compound, case, theory, remark, result
amorphous In-Zn mixed oxide with a molar In-to-Zn ratio of 1:3, "Zn atom (neighbours O at 1.92, 2.02 and 2.03 Å; H at 1.64 Å; nearest metal Zn at 2.74 Å; 1.64 Å from the defect) at interstitial H (charge -1; as H on metal; nearest metals Zn at 1.6 Å, Zn at 1.7 Å, Zn at 2.7 Å, In at 2.9 Å and Zn at 3.2 Å)", HSE06 on r2SCAN geometries, such values missed their lab check; a learned potential made the glass; usually not the lowest form at this charge; includes a lasting rearrangement of the glass, C_Q(⁶⁷Zn) 23.2 MHz; EFG asymmetry parameter η 0.65
amorphous In-Zn mixed oxide with a molar In-to-Zn ratio of 1:5, "Zn atom (bonded to 4 O at 1.91 to 2.08 Å), defect-free, quenched sample 5", LAK on r2SCAN geometries, such values missed their lab check; a learned potential made the glass, C_Q(⁶⁷Zn) -16.7 MHz
amorphous Ga-Zn mixed oxide with a molar Ga-to-Zn ratio of 1:5, "Zn atom (neighbours O at 1.90, 1.92 and 1.92 Å; nearest metal Zn at 3.12 Å; 2.57 Å from the defect) at an O vacancy (charge +2; the missing O was bonded to 1 Ga and 3 Zn; nearest metals Zn at 2.0 Å, Zn at 2.4 Å, Zn at 2.6 Å, Ga at 2.6 Å and Zn at 3.0 Å)", LAK on r2SCAN geometries, such values missed their lab check; a learned potential made the glass, C_Q(⁶⁷Zn) 50.0 MHz; EFG asymmetry parameter η 0.06
amorphous indium gallium zinc oxide with an atomic ratio of In:Ga:Zn = 1:1:4, "Zn atom (bonded to 5 O; 3.84 Å from the defect) at interstitial H (charge -1; as H on metal; nearest metals Zn at 1.7 Å, In at 2.0 Å, Zn at 2.8 Å, In at 3.3 Å and Zn at 3.4 Å)", HSE06 on r2SCAN geometries, such values missed their lab check; a learned potential made the glass; usually not the lowest form at this charge, C_Q(⁶⁷Zn) -19.2 MHz
amorphous In-Ga-Zn oxide (In:Ga:Zn = 2:3:1), "Zn atom (neighbours O at 1.92, 1.95, 2.15 and 2.44 Å; H at 1.65 Å; nearest metal In at 3.03 Å; 1.65 Å from the defect) at interstitial H (charge -1; as H on metal; nearest metals Zn at 1.6 Å, Ga at 1.7 Å, Ga at 3.2 Å, Ga at 3.5 Å and Zn at 3.6 Å)", LAK on r2SCAN geometries, "such values missed their lab check; a learned potential made the glass; usually not the lowest form at this charge; the sign means little, as η is near 1", C_Q(⁶⁷Zn) 27.0 MHz; EFG asymmetry parameter η 0.92
amorphous Ga-Zn oxide (Ga:Zn = 2:1), "Zn atom (bonded to 4 O; 3.76 Å from the defect) at interstitial H (charge +1; as a hydroxyl; nearest metals Ga at 2.3 Å, Zn at 2.6 Å, Zn at 2.6 Å, Ga at 3.1 Å and Zn at 3.1 Å)", LAK on r2SCAN geometries, such values missed their lab check; a learned potential made the glass, C_Q(⁶⁷Zn) 18.7 MHz
amorphous Ga-Zn mixed oxide with a molar Ga-to-Zn ratio of 1:2, "Zn atom (bonded to 5 O; 3.76 Å from the defect) at an O vacancy holding one H (charge -1; as H on metal; the missing O was bonded to 1 Ga and 3 Zn; nearest metals Zn at 1.8 Å, Zn at 1.9 Å, Ga at 2.3 Å, Zn at 2.4 Å and Zn at 3.3 Å)", r2SCAN, "such values missed their lab check; a learned potential made the glass; metals trap two of the electrons, and in HSE06 such forms are almost never as stable as charge +1; includes a lasting rearrangement of the glass", C_Q(⁶⁷Zn) -12.0 MHz; EFG asymmetry parameter η 0.54
amorphous In-Ga-Zn oxide (In:Ga:Zn = 3:1:1), "Zn atom (bonded to 4 O at 1.84 to 2.01 Å), defect-free, quenched sample 8", r2SCAN with semicore states, "such values missed their lab check; a learned potential made the glass; the sign means little, as η is near 1", C_Q(⁶⁷Zn) 20.2 MHz
amorphous In-Ga-Zn oxide (In:Ga:Zn = 5:1:6), "Zn atom (bonded to 4 O; 3.65 Å from the defect) at an O vacancy with one H 2.7 Å away (charge -1; as H on metal; the missing O was bonded to 1 In, 1 Ga and 1 Zn; the metals nearest to the vacant site are Ga at 1.6 Å, Zn at 1.7 Å, In at 2.3 Å, Zn at 3.2 Å and Zn at 3.7 Å)", HSE06 on r2SCAN geometries, "such values missed their lab check; a learned potential made the glass; it may ionize in a larger cell; metals trap two of the electrons, and in HSE06 such forms are almost never as stable as charge +1", C_Q(⁶⁷Zn) -17.0 MHz
amorphous In-Ga-Zn oxide (In:Ga:Zn = 10:1:1), "Zn atom (bonded to 4 O; 3.56 Å from the defect) at interstitial H (charge -1; as a hydroxyl; nearest metals In at 2.3 Å, Zn at 2.4 Å, In at 2.5 Å, In at 2.7 Å and In at 2.9 Å)", HSE06 on r2SCAN geometries, "such values missed their lab check; a learned potential made the glass; it may ionize in a larger cell; metals trap two of the electrons, and in HSE06 such forms are almost never as stable as charge +1; includes a lasting rearrangement of the glass", C_Q(⁶⁷Zn) 18.4 MHz
amorphous indium gallium zinc oxide with an atomic ratio of In:Ga:Zn = 2:1:2, "Zn atom (bonded to 5 O; to 4 O without the defect; 3.80 Å from the defect) at an O vacancy (charge +2; the missing O was bonded to 3 In; nearest metals In at 2.3 Å, In at 2.4 Å, In at 2.5 Å, Zn at 3.2 Å and In at 3.4 Å)", LAK on r2SCAN geometries, such values missed their lab check; a learned potential made the glass; includes a lasting rearrangement of the glass, C_Q(⁶⁷Zn) 20.9 MHz
amorphous indium gallium zinc oxide with an atomic ratio of In:Ga:Zn = 1:3:6, "Zn atom (bonded to 3 O at 1.84 to 1.90 Å), defect-free, quenched sample 7", r2SCAN with semicore states, such values missed their lab check; a learned potential made the glass, C_Q(⁶⁷Zn) 61.3 MHz
amorphous Ga-Zn mixed oxide with a molar Ga-to-Zn ratio of 1:1, "Zn atom (bonded to 4 O; 3.85 Å from the defect) at an O vacancy holding two H (charge +2; as one H on metal and a hydroxyl; the missing O was bonded to 2 Ga and 1 Zn; nearest metals Ga at 1.8 Å, Zn at 2.2 Å, Ga at 2.9 Å, Zn at 3.1 Å and Ga at 3.2 Å)", HSE06 on r2SCAN geometries, such values missed their lab check; a learned potential made the glass, C_Q(⁶⁷Zn) -28.3 MHz
amorphous InGaZnO4 of low density (5.24 g/cm³), "Zn atom (bonded to 4 O; 2.77 Å from the defect) at an O vacancy (charge +2; the missing O was bonded to 1 In and 2 Ga; nearest metals Ga at 2.0 Å, In at 2.6 Å, Zn at 2.8 Å, Ga at 2.8 Å and Ga at 3.2 Å)", LAK on r2SCAN geometries, such values missed their lab check; a learned potential made the glass; includes a lasting rearrangement of the glass, C_Q(⁶⁷Zn) -35.6 MHz
amorphous In-Zn mixed oxide with a molar In-to-Zn ratio of 1:1, "Zn atom (neighbours O at 1.92, 1.95 and 1.99 Å; H at 1.62 Å; nearest metal Zn at 2.92 Å; 1.62 Å from the defect) at an O vacancy holding two H (charge 0; as two H on metals; the missing O was bonded to 3 In and 1 Zn; nearest metals Zn at 1.9 Å, In at 2.1 Å, In at 2.2 Å, In at 2.8 Å and In at 3.0 Å)", HSE06 on r2SCAN geometries, such values missed their lab check; a learned potential made the glass, C_Q(⁶⁷Zn) -21.0 MHz; EFG asymmetry parameter η 0.47
amorphous indium gallium zinc oxide with an atomic ratio of In:Ga:Zn = 1:2:1, "Zn atom (bonded to 4 O at 1.96 to 2.13 Å), defect-free, quenched sample 8", LAK on r2SCAN geometries, such values missed their lab check; a learned potential made the glass, C_Q(⁶⁷Zn) 41.2 MHz
amorphous Ga-Zn mixed oxide with a molar Ga-to-Zn ratio of 5:1, "Zn atom (bonded to 4 O; to 3 O without the defect; 3.96 Å from the defect) at an O vacancy holding two H (charge +2; as one H on metal and a hydroxyl; the missing O was bonded to 3 Ga; nearest metals Ga at 1.6 Å, Ga at 2.6 Å, Ga at 3.0 Å, Ga at 3.3 Å and Ga at 3.3 Å)", LAK on r2SCAN geometries, such values missed their lab check; a learned potential made the glass, C_Q(⁶⁷Zn) -13.1 MHz
amorphous In-Zn mixed oxide with a molar In-to-Zn ratio of 2:1, "Zn atom (bonded to 4 O; 3.90 Å from the defect) at two interstitial H from a split H2 (charge 0; as one H on metal and a hydroxyl; the metals nearest to either H are Zn at 1.8 Å, In at 2.0 Å, Zn at 2.5 Å, In at 2.6 Å and In at 2.6 Å)", r2SCAN, such values missed their lab check; a learned potential made the glass, C_Q(⁶⁷Zn) -18.4 MHz; EFG asymmetry parameter η 0.64
amorphous indium gallium zinc oxide with an atomic ratio of In:Ga:Zn = 2:1:3, "Zn atom (bonded to 5 O; 2.85 Å from the defect) at an O vacancy holding two H (charge +2; as one H on metal and a hydroxyl; the missing O was bonded to 3 In and 1 Zn; nearest metals In at 2.1 Å, In at 2.1 Å, Zn at 2.5 Å, In at 2.6 Å and Zn at 3.2 Å)", LAK on r2SCAN geometries, such values missed their lab check; a learned potential made the glass, C_Q(⁶⁷Zn) -28.7 MHz
amorphous indium gallium zinc oxide with an atomic ratio of In:Ga:Zn = 5:1:3, "Zn atom (bonded to 4 O; 3.42 Å from the defect) at interstitial H (charge -1; as H on metal; nearest metals In at 1.8 Å, In at 1.9 Å, Zn at 2.7 Å, Zn at 3.4 Å and In at 3.4 Å)", HSE06 on r2SCAN geometries, such values missed their lab check; a learned potential made the glass; usually not the lowest form at this charge; includes a lasting rearrangement of the glass, C_Q(⁶⁷Zn) -19.0 MHz
amorphous indium gallium zinc oxide with an atomic ratio of In:Ga:Zn = 1:1:2, "Zn atom (bonded to 4 O; 3.31 Å from the defect) at an O vacancy with one H 3.1 Å away (charge -1; as H on metal; the missing O was bonded to 1 In, 1 Ga and 2 Zn; the metals nearest to the vacant site are In at 1.7 Å, In at 2.1 Å, Zn at 2.2 Å, Ga at 2.7 Å and Zn at 3.2 Å)", r2SCAN, "such values missed their lab check; a learned potential made the glass; metals trap two of the electrons, and in HSE06 such forms are almost never as stable as charge +1; includes a lasting rearrangement of the glass", C_Q(⁶⁷Zn) 17.6 MHz; EFG asymmetry parameter η 0.51
amorphous In-Zn oxide (In:Zn = 1:2), "Zn atom (bonded to 4 O at 1.94 to 2.06 Å), defect-free, quenched sample 6", r2SCAN with semicore states, such values missed their lab check; a learned potential made the glass, C_Q(⁶⁷Zn) -24.8 MHz
amorphous indium gallium zinc oxide with an atomic ratio of In:Ga:Zn = 3:2:1, "Zn atom (bonded to 4 O; 3.98 Å from the defect) at an O vacancy holding two H (charge 0; as two H on metals; the missing O was bonded to 1 In and 2 Ga; nearest metals Ga at 2.1 Å, In at 2.1 Å, Ga at 2.4 Å, Ga at 3.2 Å and In at 3.7 Å)", LAK on r2SCAN geometries, such values missed their lab check; a learned potential made the glass, C_Q(⁶⁷Zn) 27.3 MHz
amorphous indium gallium zinc oxide with an atomic ratio of In:Ga:Zn = 1:4:1, "Zn atom (bonded to 4 O at 1.90 to 2.05 Å), defect-free, quenched sample 4", LAK on r2SCAN geometries, such values missed their lab check; a learned potential made the glass, C_Q(⁶⁷Zn) 19.5 MHz